Simulation summary

* MnCr2Te4 (Fd-3m): r2SCAN+rVV10 density of states at the Fermi level with spin-orbit coupling 0.11 per eV per atom
* Fe14IrGe (Cmmm): r2SCAN density of states at the Fermi level with spin-orbit coupling 0.55 per eV per atom
* Ca2AuZn6 (P-3m1): r2SCAN density of states at the Fermi level with spin-orbit coupling 0.48 per eV per atom
* WRu4Al3 (I4/mmm): r2SCAN density of states at the Fermi level with spin-orbit coupling 0.27 per eV per atom, cohesive energy with SOC 6.01 eV atom⁻¹
* ordered CaHf0.5Ti0.5P2 (P2/m): r2SCAN density of states at the Fermi level with spin-orbit coupling 0.15 per eV per atom, cohesive energy with SOC 4.89 eV atom⁻¹
* Sc2HfNbO (P4/mmm): r2SCAN density of states at the Fermi level with spin-orbit coupling 0.63 per eV per atom, cohesive energy with SOC 5.81 eV atom⁻¹
* La6Sn3O2 (I4/mmm): r2SCAN density of states at the Fermi level with spin-orbit coupling 0.48 per eV per atom
* VMnIrZn (F-43m): r2SCAN density of states at the Fermi level with spin-orbit coupling 0.70 per eV per atom, cohesive energy with SOC 4.26 eV atom⁻¹